DFT results

At the r2SCAN+rVV10 level, the etch step *Hf + *OH + HCl(g) → *Hf-Cl + H2O(g) (HCl turning OH into H2O) on hydroxylated monoclinic HfO2(001), with 7.6 bridging OH per nm² (A = 1.06 nm² per surface cell) shows a length of the new Hf-Cl bond in the product of 2.73 Å.

At the r²SCAN level, polar o-Hf0.5Zr0.5O2 with 12.5% of the cations replaced by Sc and 3.12% of the O sites left vacant as compensation ((111) film, 0% biaxial strain, one Hf14Zr14Sc4O62 SQS) (remark: not checked against measurements) shows a mean static permittivity (at fixed strain) of 27.2, a static permittivity normal to the film (at fixed strain) of 26.4, a mean optical permittivity of 4.78, a static permittivity along the long axis a (at fixed strain) of 20.5, a static permittivity along b (at fixed strain) of 25.7 and a static permittivity along the polar axis c (at fixed strain) of 35.3.

At the B2GP-PLYP-D3(BJ)//ωB97X-D3(BJ) level, the gas-phase dissociative electron attachment e⁻ + SeH(OMe) → SeH + OCH3⁻ (remark: not checked against measurements) shows a thermochemical threshold energy at 0 K of 0.61 eV.

At the r2SCAN+rVV10 level, monoclinic (P21/c) ZrO2 with Al on 6.25% of the cation sites and compensating vacancies on 1.56% of the O sites (clamped to the polar phase's (001) plane at -1% biaxial strain, in its own lowest orientation, one quasi-random Zr30Al2O63 cell) (remark: not checked against measurements) shows an energy relative to the polar Pca21 film of -17.4 meV per formula unit.